DFT results

At the DFT-PBE level, CoNiB2 [P4/mmm] (remark: doubtful: it includes the strain energy of another functional's geometry) shows an enthalpy of formation of 0.0 eV/atom.

According to RPBE, TiHfPb2O6 [Pmm2] (remark: doubtful: it includes the strain energy of another functional's geometry) has an enthalpy of formation of -2.3 eV/atom.

At the DFT-PBE level, SnSi2O6 [C222] (remark: doubtful: it includes the strain energy of another functional's geometry) shows an enthalpy of formation of -2.3 eV/atom.

At the DFT-PBE level, HfZrTi2O8 [Pm] shows an enthalpy of formation of -3.2 eV/atom.